Formula & Symmetry & Method & Formation energy [eV per atom] \\
\hline
PtCuAl & I4mm & PBEsol & -0.6 \\
Y3TiN4 & Pm-3m & SevenNet-l3i5 (machine-learned potential) & -1.5 \\